According to r2SCAN+rVV10, C14H16O4S in P-1 has a shortest C–H distance of 1.09 angstrom, a shortest C–O distance of 1.22 angstrom, a closest C–C contact distance of 1.37 angstrom and a shortest C–S distance of 1.73 angstrom.
According to r2SCAN+rVV10, Y8CuAs3Te4 in R-3m, #166 has a shortest Y–Cu distance of 2.83 angstrom, a shortest Y–As distance of 2.86 angstrom and a shortest Y–Te distance of 3.10 angstrom.
At the r2SCAN level, SnO in P212121 shows a shortest Sn–O distance of 2.08 angstrom.
According to r2SCAN, Fe4RhIr3 in Pmmm has a shortest Fe–Ir distance of 2.58 angstrom and a shortest Fe–Rh distance of 2.58 angstrom.
At the r2SCAN level, Ti6Pb2O in P-3m1, #164 shows a shortest Ti–O distance of 2.10 angstrom and a shortest Ti–Pb distance of 2.98 angstrom.
At the r2SCAN level, ScZrNi10 in Pmmm, #47 shows a closest Ni–Ni contact distance of 2.34 angstrom, a shortest Sc–Ni distance of 2.71 angstrom and a shortest Zr–Ni distance of 2.71 angstrom.
According to r2SCAN, Y3In4Ge in I4/mcm has a shortest Y–Ge distance of 2.88 angstrom, a closest In–In contact distance of 2.91 angstrom and a shortest Y–In distance of 3.06 angstrom.
According to r2SCAN, PdSnF6 in P-31c, #163 has a shortest Sn–F distance of 1.98 angstrom and a shortest Pd–F distance of 2.18 angstrom.